## thortveitite-type Sc2Ge2O7 (space group C2/m), -1.5% biaxial strain in the (100) plane
r²SCAN results
total energy per atom referenced to zero strain: 3.529 meV/atom
mean in-plane stress (negative in compression): -3.034 GPa

## TaRu5Si4 (space group P4/mmm), +0.75% biaxial strain parallel to (110)
r²SCAN results
remark: doubtful
total energy per atom referenced to zero strain: 1.838 meV/atom

## NbCoGa2 (space group P4/mmm), -2% uniaxial strain along [100]
MACE-MPA-0 (machine-learned potential) results
total energy per atom referenced to zero strain: 1.904 meV/atom
uniaxial stress σ (positive in tension): -2.261 GPa

## rutile GeO2 (space group P42/mnm), +0.8% uniaxial strain along [110]
PET-OMAD-S+D3(BJ) (machine-learned potential) results
total energy per atom referenced to zero strain: 0.787 meV/atom
uniaxial stress σ (positive in tension): 3.356 GPa

## Ba2CN2Br2 (space group C2/m), -1.5% biaxial strain parallel to (001)
r2SCAN+D4 results
total energy per atom referenced to zero strain: 1.700 meV/atom
mean in-plane stress (negative in compression): -0.693 GPa

## CsCl-type PdAl, +2.4% biaxial strain parallel to (001)
PET-MAD-S 1.6 (machine-learned potential) results
total energy per atom referenced to zero strain: 5.698 meV/atom
mean in-plane stress (negative in compression): 2.741 GPa

## chalcopyrite CuInS2 (space group I-42d), +3% biaxial strain in the (001) plane
PET-MAD-S 1.6 (machine-learned potential) results
total energy per atom referenced to zero strain: 6.355 meV/atom
mean in-plane stress (negative in compression): 1.571 GPa

## Ag2InBS4 (space group I-4), +2% biaxial strain parallel to (001)
rMS-RPBEl results
total energy per atom referenced to zero strain: 3.035 meV/atom
mean in-plane stress (negative in compression): 1.204 GPa

## monoclinic WO3 (space group P21/c), -3% uniaxial strain along [100], other dimensions held
r2SCAN+rVV10 results
total energy per atom referenced to zero strain: 2.953 meV/atom
uniaxial stress σ (positive in tension): -5.928 GPa

## NaLuRuH6 (space group F-43m), +4.5% shear strain between [110] and [001]
r²SCAN results
total energy per atom referenced to zero strain: 2.965 meV/atom
σ_shear: 2.325 GPa

## GeSb2S2Te2 (space group R3m), +1.2% shear strain between [11-20] and [0001]
rVV10 results
total energy per atom referenced to zero strain: 0.300 meV/atom
σ_shear: 0.281 GPa

## Ba3CaTe4 (space group Cmmm), +1% biaxial strain in the (001) plane
PET-MAD-S 1.6+D3(BJ) (machine-learned potential) results
total energy per atom referenced to zero strain: 1.667 meV/atom
mean in-plane stress (negative in compression): 0.638 GPa

## Ba2MgCdZn2Se6 (space group C2/m), +0.8% biaxial strain parallel to (010)
r²SCAN results
total energy per atom referenced to zero strain: 0.658 meV/atom
mean in-plane stress (negative in compression): 0.500 GPa

## 2H-ScCuO2 (space group P63/mmc), +1% uniaxial strain along [0001]
rigid-ion Morse (force field) results
total energy per atom referenced to zero strain: 1.838 meV/atom
uniaxial stress σ (positive in tension): 4.594 GPa

## Ga7N2P2As3 (space group R3m), -0.75% biaxial strain parallel to (0001)
r²SCAN results
total energy per atom referenced to zero strain: 1.254 meV/atom
mean in-plane stress (negative in compression): -1.477 GPa

## LiZrPtGa (space group F-43m), +4.5% biaxial strain in the (001) plane, other dimensions held
optB88-vdW results
total energy per atom referenced to zero strain: 49.71 meV/atom
mean in-plane stress (negative in compression): 10.11 GPa

## CdZn4Te5 (space group P3m1), -2% biaxial strain parallel to (0001)
PET-OMat-S (machine-learned potential) results
total energy per atom referenced to zero strain: 6.724 meV/atom
mean in-plane stress (negative in compression): -1.795 GPa

## PtCl3I (space group C2/m), +1.2% biaxial strain parallel to (001)
rVV10 results
total energy per atom referenced to zero strain: 1.248 meV/atom
mean in-plane stress (negative in compression): 0.626 GPa

## Al4SiC4 (space group P63mc), +1% uniaxial strain along [1-100]
MS2 results
total energy per atom referenced to zero strain: 1.106 meV/atom
uniaxial stress σ (positive in tension): 3.270 GPa

## zincblende AlP (space group F-43m), -3% biaxial strain parallel to (111)
r²SCAN results
total energy per atom referenced to zero strain: 24.45 meV/atom
mean in-plane stress (negative in compression): -6.588 GPa

## YAgSn2S4 (space group P2/m), +2% uniaxial strain along [001]
r²SCAN results
total energy per atom referenced to zero strain: 2.170 meV/atom
uniaxial stress σ (positive in tension): 1.527 GPa

## hexagonal CrSi2, -3.6% uniaxial strain parallel to [0001]
PET-OMAD-S+D3(BJ) (machine-learned potential) results
total energy per atom referenced to zero strain: 17.75 meV/atom
uniaxial stress σ (positive in tension): -14.30 GPa

## Zn2Y2Cu2As3P (space group Cm), -1% biaxial strain parallel to (001)
r²SCAN results
total energy per atom referenced to zero strain: 1.519 meV/atom
mean in-plane stress (negative in compression): -1.262 GPa

## Ca3Al2As4 (space group C2/c), (010) in-plane biaxial strain of +2.4%, no out-of-plane cell relaxation
PET-MAD-S 1.6 (machine-learned potential) results
total energy per atom referenced to zero strain: 9.585 meV/atom
mean in-plane stress (negative in compression): 2.432 GPa